First-principles data

HSE06 predicts that Ti2WO6 (space group P21/c, #14) has a calculated direct band gap of 0.42 eV and a bandgap calculated with spin–orbit coupling (SOC) of 0.41 eV.
HSE06 predicts that Ge2P2S6 (space group R-3, #148) has a calculated direct band gap of 2.44 eV.
HSE06 gives PbGa4O7 (space group Pmn21, #31) a calculated direct band gap of 5.01 eV.
HSE06 predicts that LiSmO2 (space group P21/c) (remark: 4f levels left out) has a calculated direct band gap of 5.53 eV.